Crystal & System & Theory & Remark & Core-level Ru 3d5/2 binding-energy shift (relative to the substrate's own line) [eV] & Initial-state part of the Ru 3d5/2 shift (relative to the substrate's own line) [eV] & Final-state (screening) part of the Ru 3d5/2 shift (relative to the substrate's own line) [eV] \\
\hline
clean (110) surface of RuAl & surface Ru atom (bonded to 6 Al and 4 Ru, and to N of the adsorbate; 0.2 Å above the adsorbate-free surface's top heavy atom; one of 2 alike) beside intact adsorbed Zr(NMe2)4, coverage 1.00 per nm² & r2SCAN ΔSCF on r2SCAN+rVV10 geometries & its lab check passed, but had no case like this & 0.33 & 0.39 & -0.06 \\